1. KAs2Se4 in No. 2: HSE06 calculated E_g^dir 2.15 eV, calculated band gap including spin-orbit coupling 1.76 eV
2. Y4Mg3Rh2 in No. 10: r2SCAN calculated E_g 0.00 eV